First-principles data

| formula | symmetry | system | functional | remark | result | expt. |
|---|---|---|---|---|---|---|
| LuRhSn | P-62m | - | r2SCAN+rVV10 | - | density 11.10 g/cm³; energy above competing phases -55 meV/atom; cohesive energy 5.58 eV/atom; states at Fermi level 0.54 per eV per atom | - |
| MoO3·H2O | Cc | - | r2SCAN+D4 | - | volume 10.3 Å³ per atom | - |
| MoCoB | Pnma | - | DFT-r2SCAN | - | bulk modulus 329 GPa | - |
| KSbTe2 | R-3m | temperature: 300, carriers: holes, doping: 19 | r2SCAN's bands with HSE06's correction to the gap (with spin-orbit coupling) | - | theoretical band gap with spin-orbit coupling 1.06 eV | - |
| KPt5(CN)11 | P1 | - | DFT-HSE06 | - | theoretical least direct gap 3.96 eV; theoretical band gap with spin-orbit coupling 3.61 eV | - |
| RbBiCl2F2 | Cmcm | - | r2SCAN+rVV10 | - | static dielectric constant 15.8 | - |
| NaNbOF4 | Cc | - | r2SCAN+rVV10 | - | density 3.36 g/cm³; energy above competing phases -4 meV/atom; cohesive energy 5.31 eV/atom | - |
| NbSe2Br2 | P-1 | - | DFT-r2SCAN | - | theoretical Kane energy of the transition across the least direct gap 0.04 eV | - |
| AuGa4 | Ccce | - | r2SCAN, from the optical spectrum | - | plasma energy of the free electrons 7.55 eV | - |
| RbLiNiF6 | F-43m | temperature: 300 | PET-OMAD, anharmonic (SCPH), at 300 K (on a structure that the potential relaxed and DFT didn't) | - | volume at 300 K by SCPH in a learned potential 14.42 Å³ per atom | - |
| NaOH | Imm2 | - | DFT-r2SCAN | - | static dielectric constant 10.2 | - |
| K3Be2(N3)N2 | Aea2 | - | DFT-r2SCAN | without LO-TO splitting | highest zone-center phonon frequency 2130 cm⁻¹ | - |
| ScVN2 | P6_3/mmc | - | DFT-r2SCAN | - | density 5.31 g/cm³; energy above competing phases 70 meV/atom; cohesive energy 6.27 eV/atom | - |
| Y2MgCu2 | Cmmm | - | DFT-r2SCAN | - | spin polarisation of the current, negative for the minority spin 0.0 % | - |
| MgCoB | Pnma | - | r2SCAN, for the best-conducting or the mean polarisation | above a zero of ε1 at 0.32 eV that is too damped to count | energy of the lowest plasmon for the best-conducting or the mean polarisation 19.78 eV | - |
| Sr2Ca2SbBr5 | Immm | start: r²SCAN | G₀W₀@r2SCAN | - | least direct gap by G0W0 from r2SCAN 2.96 eV; excess of the least direct gap over the band gap by G0W0 from r2SCAN 0.00 eV | - |
| Cs2AgYCl6 | Fm-3m | - | vdW-DF-cx | - | net magnetic moment 0.00 μB per atom | - |
| GaGeTe | P-3m1 | - | r2SCAN+rVV10 | - | density 5.41 g/cm³; energy above competing phases 0 meV/atom; cohesive energy 3.48 eV/atom | GaGeTe (rhombohedral, R-3m): density 5.3 g/cm³ (directly measured, below X-ray density) |
| KTaTe2 | P63/mmc | temperature: 300, doping: 19 | scattering in proportion to the density of states in r2SCAN | - | Seebeck coefficient with 10¹⁹ electrons per cm³ at 300 K, with scattering in proportion to the density of states -416 μV/K; Seebeck coefficient with 10¹⁹ holes per cm³ at 300 K, with scattering in proportion to the density of states 292 μV/K | - |
| Ca2IrH6 | Fm-3m | - | DFT-r2SCAN | - | resistivity at 300 K 23.7 μΩ cm | - |
| La4Ac2O6Te3 | I4/mmm | temperature: 300 | Boltzmann equation in r2SCAN | - | mean lattice thermal conductivity at 300 K by the Boltzmann equation in r2SCAN 6.30 W/(m K); share of the lattice thermal conductivity that is tunnelling between modes at 300 K by the Boltzmann equation in r2SCAN 3 % | - |
| Rb2PtICl3 | Amm2 | - | r2SCAN+rVV10 | - | volume 33.5 Å³ per atom | - |
| CsGe4(SeH)3Se7 | R3 | - | r2SCAN+rVV10 | - | net magnetic moment 0.00 μB per atom | - |
| KIO3 | Pna2_1 | - | DD-r2SCANH with spin-orbit coupling | - | theoretical band gap 5.14 eV | KIO3 (P1): optical gap 4.02 eV (single crystal, 298 K, optical absorption edge) |
| Mg2Ni3Si | R-3m | - | DFT-r2SCAN | - | resistivity at 300 K of a square wire 8 nm wide in r2SCAN 16.5 μΩ cm | - |
| Be5CN2 | I-4m2 | - | DFT-r2SCAN | - | net magnetic moment 0.00 μB per atom | - |
| GeSi2O6 | P21/c | - | r2SCAN, of the electrons alone, at long wavelengths | - | refractive index 1.594; birefringence 0.009 | - |
| Ti2IrCuSn2 | I-42d | - | DFT-r2SCAN | - | theoretical band gap 0.19 eV | - |
| Li9Zn2P2F7 | P4/nmm | - | DFT-r2SCAN | - | net magnetic moment 0.00 μB per atom | - |
| Bi2InS4I | C2/m | - | r2SCAN+rVV10 | - | net magnetic moment 0.00 μB per atom | - |
| Li4Zn5Si3 | P-6m2 | - | DFT-PBEsol | - | formation energy -0.14 eV per atom | - |
| Hg3AsF6 | Immm | - | rev-vdW-DF2 | - | formation energy -1.58 eV per atom | - |